DFT-r2SCAN predicts that BiNi2O4 in Fd-3m, cubic has a volume of 11.9 Å³ per atom. DFT-HSE06 gives zircon-type HoCrO4 (remark: 4f levels left out) a calculated least direct gap of 2.34 eV. r2SCAN+U gives Li4CoTeO6 in C2 a volume of 9.3 Å³ per atom. DFT-r2SCAN gives Sc4RuAl3 in P4/mmm, tetragonal a calculated band gap of 0.00 eV. DFT-r2SCAN predicts that BaSb2B2O7 in R32, rhombohedral has a largest coupling of a longitudinal thickness vibration of 0.0 %, a largest longitudinal piezoelectric strain coefficient of 1.2 pC/N, a largest longitudinal piezoelectric stress coefficient of 0.07 C/m², a largest transverse coefficient e31,f of a clamped film of 0.31 C/m², a largest longitudinal piezoelectric voltage coefficient of 9.7 mV m/N and a largest harvesting figure e31,f²/ε of 0.8 GPa. Boltzmann equation in PET-MAD, on a structure that the potential relaxed and DFT didn't predicts that Bi4O7 in P-1, triclinic (temperature: 300, grain: 20) has a mean lattice thermal conductivity at 300 K by the Boltzmann equation in a learned potential of 1.04 W/(m K), a lattice thermal conductivity in its best direction at 300 K by the Boltzmann equation in a learned potential of 1.34 W/(m K), a lattice thermal conductivity in its worst direction at 300 K by the Boltzmann equation in a learned potential of 0.77 W/(m K), a ratio of the best direction's lattice thermal conductivity to the worst's at 300 K by the Boltzmann equation in a learned potential of 1.75, a mean lattice thermal conductivity with one isotope of each element at 300 K by the Boltzmann equation in a learned potential of 1.04 W/(m K) and a mean width of the phonons, as a share of their frequency, at 300 K by the Boltzmann equation in a learned potential of 6.90 %. DFT-r2SCAN predicts that TlNi3O6 in C2/m, monoclinic has a calculated least direct gap of 0.49 eV. r2SCAN+rVV10 gives BaSrMgAs2 in Cmc21, orthorhombic a density of 4.40 g/cm³, an energy above competing phases of -23 meV/atom and a cohesive energy of 3.72 eV/atom.